{"compound": "AgZr2", "space_group": "Fd-3m, No. 227", "method": "PBE", "ρ [g/cc]": 7.436, "nearest-neighbor distance averaged over all atoms [Å]": 2.874, "a-axis lattice constant [Å]": 12.75, "smallest separation between any silver atom and another atom [Å]": 2.783}
{"compound": "TaReS2Se2", "space_group": "P3m1, No. 156", "method": "PBE+D3(BJ)", "ρ [g/cc]": 8.532, "nearest-neighbor distance averaged over all atoms [Å]": 2.467, "a-axis lattice constant [Å]": 3.326, "cell length c [Å]": 11.97, "⟨dNN⟩ (Ta site, 6-fold coordination) [Å]": 2.521}
{"compound": "BeTiCTe", "space_group": "I212121, No. 24", "method": "r2SCAN", "ρ [g/cc]": 4.510, "nearest-neighbor distance averaged over all atoms [Å]": 2.032, "a-axis lattice constant [Å]": 4.705, "cell length b [Å]": 4.878, "cell length c [Å]": 12.61, "⟨dNN⟩ (Ti site, 2-fold coordination) [Å]": 1.991}
{"compound": "thiospinel NiCo2S4", "system": "-1.2% (110) biaxial strain", "method": "PBEsol", "ρ [g/cc]": 5.278, "nearest-neighbor distance averaged over all atoms [Å]": 2.148, "shortest bond length from S to its first coordination sphere [Å]": 2.124, "longest S–X distance (X = first-shell neighbor) [Å]": 2.219, "out-of-plane strain normal to (110) [%]": 1.054}
{"compound": "InB2P3", "space_group": "Cmcm, No. 63", "method": "PBEsol", "ρ [g/cc]": 3.408, "nearest-neighbor distance averaged over all atoms [Å]": 1.988, "a-axis lattice constant [Å]": 3.138, "cell length b [Å]": 28.09, "cell length c [Å]": 5.071, "⟨dNN⟩ (In site, 5-fold coordination) [Å]": 2.796}
{"compound": "TiAg3Al8", "space_group": "C222, No. 21", "method": "PBEsol", "ρ [g/cc]": 4.639, "nearest-neighbor distance averaged over all atoms [Å]": 2.695, "a-axis lattice constant [Å]": 5.345, "cell length b [Å]": 9.166, "cell length c [Å]": 8.581, "⟨dNN⟩ (Ag site, 10-fold coordination) [Å]": 2.723}
{"compound": "Mo", "method": "r2SCAN", "ρ [g/cc]": 10.15, "nearest-neighbor distance averaged over all atoms [Å]": 2.732, "a-axis lattice constant [Å]": 3.155, "smallest separation between any molybdenum atom and another atom [Å]": 2.732, "measured": "density = 10220 kg/m³ (>99% pure), a = 3.147 Å (bcc, polycrystal, foil, (211) peak, X-ray diffraction)"}
{"compound": "Mg3GaC", "space_group": "Pm-3m, No. 221", "method": "PBEsol", "ρ [g/cc]": 3.074, "nearest-neighbor distance averaged over all atoms [Å]": 2.367, "a-axis lattice constant [Å]": 4.372, "⟨dNN⟩ (C site, 6-fold coordination) [Å]": 2.186}
{"compound": "RhCu", "space_group": "P-6m2, No. 187", "method": "PBE", "ρ [g/cc]": 10.40, "nearest-neighbor distance averaged over all atoms [Å]": 2.653, "a-axis lattice constant [Å]": 2.664, "cell length c [Å]": 4.324, "⟨dNN⟩ (Rh site, 12-fold coordination) [Å]": 2.659}
{"compound": "Mg8S4Se3Te", "space_group": "P3m1, No. 156", "method": "r2SCAN", "ρ [g/cc]": 2.836, "nearest-neighbor distance averaged over all atoms [Å]": 2.501, "a-axis lattice constant [Å]": 4.142, "cell length c [Å]": 27.08, "⟨dNN⟩ (Mg site, 4-fold coordination) [Å]": 2.541}
{"compound": "AuCd", "space_group": "P63/mmc, No. 194", "method": "PBE", "remark": "doubtful", "ρ [g/cc]": 11.11, "measured": "AuCd (trigonal, P31m): density = 14.02 g/cm³ (298 K, X-ray density, X-ray diffraction)"}
{"compound": "GeBiIn3Te7", "space_group": "P3m1, No. 156", "method": "rVV10", "ρ [g/cc]": 6.453, "nearest-neighbor distance averaged over all atoms [Å]": 3.020, "a-axis lattice constant [Å]": 4.387, "cell length c [Å]": 23.45, "⟨dNN⟩ (In site, 6-fold coordination) [Å]": 3.089}